Calculated properties

Formula; System; Functional; Remark; q_Bader(N) for one atom 3.0 Å from the defect center [e]; q_Bader(N) for one atom 3.1 Å from the defect center [e]; q_Bader(Ga) for one atom 3.7 Å from the defect center [e]; q_Bader(N) for one atom 3.7 Å from the defect center [e]; q_Bader(Ga) for one atom 4.2 Å from the defect center [e]
GaN; tantalum interstitial, charge +3; r2SCAN meta-GGA; metastable, as the same atoms form a lower defect; -1.59; -1.61; 1.57; -1.65; 1.61